{"formula": "C4H7BrINTe2", "sg": "Cc", "xc": "GGA-PBEsol", "electron band mass [mₑ]": 1.91}
{"formula": "tetragonal Sr4Au3Sb", "sg": "I4/mmm", "case": "(001) biaxial strain, ε = -2%", "xc": "r2SCAN meta-GGA", "mean atomic volume [A^3/atom]": 28.5}
{"formula": "WTiIr2O8", "sg": "Cmm2", "case": "+0.5% biaxial strain in the (100) plane", "xc": "GGA-PBEsol", "E_strained − E_unstrained [meV/atom]": 0.826, "⟨σ∥⟩ (tension positive) [GPa]": 2.769}
{"formula": "monoclinic Na2CdCl4", "sg": "C2/m", "xc": "PBEsol+D3(BJ)", "electron band mass [mₑ]": 0.38}
{"formula": "rhombohedral Ag2TeCl6", "sg": "R-3", "case": "(11-20) biaxial strain, ε = -1%", "xc": "LC-ωPBE", "theoretical energy band gap [eV]": 8.04}
{"formula": "triclinic C2H14F4O5SeZr", "sg": "P-1", "xc": "DD-RSH-CAM", "theoretical Eg (direct) [eV]": 8.858}
{"formula": "Mg4Zn3CdS8", "sg": "C2", "xc": "PET-MAD-S 1.6 (machine-learned potential)", "E_f [eV/atom]": -1.31}
{"formula": "CaTiCl6", "sg": "R-3", "xc": "SevenNet-l3i5 (machine-learned potential)", "Hill shear modulus [GPa]": 10.72, "polycrystalline Young's modulus (Hill) [GPa]": 25.08, "C11 [GPa]": 24.82, "C12 [GPa]": -0.46, "C13 [GPa]": 9.69, "C33 [GPa]": 33.01}
{"formula": "Ba2AgSbO6", "sg": "I4/m", "xc": "HSE06 hybrid DFT", "a [angstrom]": 5.584, "length of lattice vector c [angstrom]": 9.305, "density [g/cm3]": 6.870, "average nearest-neighbor distance [angstrom]": 2.141, "shortest Ag nearest-neighbour distance [angstrom]": 2.003, "maximum distance from Ag to its first-shell neighbors [angstrom]": 2.003}
{"formula": "orthorhombic Ba2Pd2Al", "sg": "Fdd2", "xc": "PET-OMat-S (machine-learned potential)", "E_f [eV/atom]": -0.57}
{"formula": "cubic TiPd7", "sg": "Fm-3m", "case": "pressurized to 3 GPa", "xc": "r2SCAN meta-GGA", "bulk modulus B0 [GPa]": 207}
{"formula": "tetragonal VHg5Ag2", "sg": "I4/mmm", "xc": "GGA-PBEsol", "C13 [GPa]": 81.64, "C33 [GPa]": 104.2, "C44 [GPa]": 28.47, "maximum local spin moment [μB]": 2.718, "Voigt-Reuss-Hill Poisson ratio ν_VRH": 0.395, "aggregate compressional wave velocity VP [km/s]": 2.900}
{"formula": "BAl3SbAs3", "sg": "P3m1", "xc": "GGA-PBEsol", "remark": "without LO-TO splitting", "maximum zone-center phonon frequency (no LO-TO splitting) [cm-1]": 595}
{"formula": "In3B2As5", "sg": "Imm2", "case": "+3% biaxial strain in the (100) plane", "xc": "r2SCAN meta-GGA", "mean atomic volume [A^3/atom]": 22.6}
{"formula": "tetragonal LuTi2Ir2", "sg": "I4/mmm", "xc": "PET-OMat-S (machine-learned potential)", "Hill shear modulus [GPa]": 36.37, "polycrystalline Young's modulus (Hill) [GPa]": 100.9, "C11 [GPa]": 186.4, "C12 [GPa]": 126.7, "C13 [GPa]": 124.2, "C33 [GPa]": 218.7}
{"formula": "Pt4Al5Ge", "sg": "Cmmm", "xc": "r2SCAN meta-GGA", "E_f [eV/atom]": -0.71}